DFT results

Compound, Symmetry, Functional, Result
RbNaIrBr6, P312, r²SCAN+rVV10 shifted to the HSE06 gap, calculated onset above band gap 0.10 eV; onset of direct absorption at 10 per μm 1.35 eV; direct absorption at 589 nm 6.0 per μm; efficiency of an ideal solar cell 0.5 μm thick by direct absorption 27.9 %
ScRuIn3, Pm-3m, r²SCAN, nearest neighbours (Ru–In) 2.81 Å; nearest neighbours (Sc–In) 3.00 Å; nearest neighbours (In–In) 3.01 Å